Computed values

Task: estimate the DFT-PBE result for Tl2TiO3 (Cmcm).
Answer: theoretical VBM–CBM gap 1.68 eV

Task: estimate the DFT-r2SCAN result for Ba3In2O5Cl2 (I4/mmm).
Answer: magnetic moment 0.00 μB per atom

Q: What does DFT-r2SCAN give for hexagonal Be(BF4)F (P-62c)?
A: The theoretical VBM–CBM gap is 9.20 eV.

Q: What does DFT-r2SCAN give for Ca2AuSb (Fm-3m)?
A: The formation energy is -1.03 eV atom⁻¹.

Q: What does HSEsol give for TlBaPO4 (P-3m1)?
A: The cell volume per atom is 16.0 A^3/atom.

Task: estimate the DFT-r2SCAN result for tetragonal Sc2Ni2Sb (P4/mbm).
Answer: magnetic moment 0.00 μB per atom

Q: What does r2SCAN+rVV10 give for AgBO2 (I-42d)?
A: The ρ is 6.84 g/cm3, the energy relative to competing phases is 109 meV per atom and the cohesion energy is 5.39 eV atom⁻¹.

Task: estimate the r2SCAN+U+rVV10 result for VI2 (Fd-3m).
Answer: ρ 5.19 g/cm3
Experimentally, VI2 (CdI2 type, P-3m1) has a density of 5 g/cm³ (293 K, pyknometry).

Task: estimate the DFT-HSE06 result for tetragonal Ba2OTe (P4/nmm).
Answer: magnetic moment 0.00 μB per atom

Q: What does DFT-PBE give for TiNiSi-type LaPtSn?
A: The formation energy is -1.04 eV atom⁻¹.

Task: estimate the r2SCAN+U result for trigonal RbAgMnF7 (P-31c).
Answer: largest atom-resolved magnetic moment 2.51 Bohr magnetons, magnetization 0.00 T and E(lowest non-FM order) − E(FM) -24 meV per magnetic atom

Task: estimate the vdW-DF-cx result for hexagonal NaSnN (P63mc).
Answer: ρ 4.87 g/cm3 and energy relative to competing phases 16 meV per atom